First-principles data

According to r2SCAN+rVV10, non-crystalline C-B-H (35 at.% B and 9 at.% H, balance C, 2.450 g/cm3) (remark: a learned potential made the glass) has a harmonic specific heat at 100 K of 0.129 kJ/(kg K), a harmonic specific heat at 150 K of 0.303 kJ/(kg K), a harmonic specific heat at 200 K of 0.508 kJ/(kg K), a harmonic specific heat at 250 K of 0.716 kJ/(kg K), a harmonic specific heat at room temperature of 0.914 kJ/(kg K) and a harmonic specific heat at 400 K of 1.25 kJ/(kg K).
At the r2SCAN+rVV10 level, non-crystalline Ge0.35Te0.29Se0.36 (remark: a learned potential made the glass) shows a harmonic specific heat at 100 K of 0.198 kJ/(kg K), a harmonic specific heat at 150 K of 0.232 kJ/(kg K), a harmonic specific heat at 200 K of 0.249 kJ/(kg K), a harmonic specific heat at 250 K of 0.257 kJ/(kg K), a harmonic specific heat at room temperature of 0.262 kJ/(kg K) and a harmonic specific heat at 400 K of 0.267 kJ/(kg K).
At the r2SCAN+rVV10 level, non-crystalline SiBMgOxNy (Si:B:Mg = 68:22:10, O:N = 33:67) (remark: a learned potential made the glass) shows a harmonic specific heat at 500 K of 1.02 kJ/(kg K) and a harmonic specific heat at 600 K of 1.10 kJ/(kg K).
At the r2SCAN+rVV10 level, non-crystalline Ge0.05Si0.15Te0.45S0.35 (remark: a learned potential made the glass; the alloy has partly unmixed) shows a harmonic specific heat at 100 K of 0.202 kJ/(kg K), a harmonic specific heat at 150 K of 0.241 kJ/(kg K), a harmonic specific heat at 200 K of 0.265 kJ/(kg K), a harmonic specific heat at 250 K of 0.282 kJ/(kg K), a harmonic specific heat at room temperature of 0.293 kJ/(kg K) and a harmonic specific heat at 400 K of 0.305 kJ/(kg K).
According to r²SCAN, a-Fe0.68Ni0.14Si0.02B0.16 (remark: a learned potential made the glass) has a harmonic specific heat at 500 K of 0.488 kJ/(kg K) and a harmonic specific heat at 600 K of 0.496 kJ/(kg K).
At the r2SCAN+rVV10 level, non-crystalline Sn0.79Al0.21O1.895 (remark: a learned potential made the glass) shows a harmonic specific heat at 500 K of 0.490 kJ/(kg K) and a harmonic specific heat at 600 K of 0.508 kJ/(kg K).
At the r2SCAN+rVV10 level, amorphous Si40Al31Hf29 oxynitride with 13% N (remark: a learned potential made the glass) shows a harmonic specific heat at 100 K of 0.161 kJ/(kg K), a harmonic specific heat at 150 K of 0.254 kJ/(kg K), a harmonic specific heat at 200 K of 0.333 kJ/(kg K), a harmonic specific heat at 250 K of 0.398 kJ/(kg K), a harmonic specific heat at room temperature of 0.449 kJ/(kg K) and a harmonic specific heat at 400 K of 0.523 kJ/(kg K).
At the r²SCAN level, a-Fe0.68Co0.09P0.23 (remark: a learned potential made the glass) shows a harmonic specific heat at 500 K of 0.475 kJ/(kg K) and a harmonic specific heat at 600 K of 0.481 kJ/(kg K).